* reaction Hf(N(CH3)2)2(NH)* → Hf(N(CH3)2)2* + NH* on Hf/N-terminated HfN(100): rev-vdW-DF2 (remark: the program warned about an electronic state) r(Hf···N) of the scissile bond in the transition structure 3.40 Å, magnitude of the imaginary vibrational wavenumber at the saddle point, slab kept rigid 214 cm^-1, net Bader charge of the adsorbate at the transition state -1.23 e, zero-point energy correction to the forward activation energy -0.03 eV
* reaction Hf(N(CH3)2)(Cp)* → Hf(Cp)* + N(CH3)2* on Si-terminated HfSi(210) (axes b < c < a): rev-vdW-DF2 r(Hf···N) of the scissile bond in the transition structure 3.34 Å, magnitude of the imaginary vibrational wavenumber at the saddle point, slab kept rigid 75 cm^-1, net Bader charge of the adsorbate at the transition state 0.06 e, zero-point energy correction to the forward activation energy -0.04 eV